Calculated properties

We ran MACE-MPA-0 (machine-learned potential) on trigonal Ca2ZnO3 (P-3m1) (remark: without LO-TO splitting) and found that its highest optical phonon frequency at Γ is 504 cm⁻¹.
When monoclinic CsTl2InBr4 (P2/m) (in the unit cell of RbTl2InBr4) is calculated with PBEsol (remark: without LO-TO splitting), the highest optical phonon frequency at Γ is 108 cm⁻¹.
We ran BEEF-vdW on monoclinic C2H3AuClN (P21/m) (remark: doubtful: it relaxed to a cell whose proportions differ from the given one's by over 8%; without LO-TO splitting) and found that its highest optical phonon frequency at Γ is 3087 cm⁻¹.
We ran EAM (force field) on monoclinic TaAu5 (C2/m) (+3% biaxial strain in (001), no Poisson relaxation) (remark: doubtful: it relaxed to a cell whose proportions differ from the given one's by over 8%; without LO-TO splitting) and found that its highest optical phonon frequency at Γ is 113 cm⁻¹.